Compound & Symmetry & Theory & Remark & Ti₃Ir–Zr₃Ir mixing energy (Pm3̄n endmembers as reference) [meV atom⁻¹] \\
\hline
tetragonal Ir2 Ti1 Zr5 & P4̄m2 & vdW-DF3-opt2 & doubtful: it includes the strain energy of another functional's geometry & 21.91 \\